crystal & space group & system & functional & result \\
\hline
Cd₄O(PO₄)₂ & P2₁/c & - & HSE06 & theoretical band gap 3.2 eV \\
Pb₂NiF₆ & I4/mmm & - & r2SCAN+U+rVV10 & net moment 0.0 μB per atom \\
Sr7Bi2S10 & C2 & - & r2SCAN+rVV10 & energy of formation -1.9 eV per atom \\
LiCuMg₂Te₃ & Cmcm & H at an interstitial site & r²SCAN & binding energy of one added H atom -0.74 eV; volume that one added H atom takes up -1.9 Å³; change of the cell's net moment with one H atom added 1 μB \\